Q: What does LDA give for ZrSn3S7Se (No. 156)?
A: The computed band gap E_g is 0.57 eV.

Task: estimate the rSCAN result for AlIn2As3 (P6322).
Answer: computed band gap E_g 0.00 eV

Task: estimate the PET-OMAD-S (machine-learned potential) result for RuRh3 (No. 47).
Answer: formation energy 0.03 eV/atom

Task: estimate the MACE-MPA-0 (machine-learned potential) result for NaDyS2 (R-3m) (+2% biaxial strain in the (11-20) plane).
Answer: average volume per atom 23.9 A^3/atom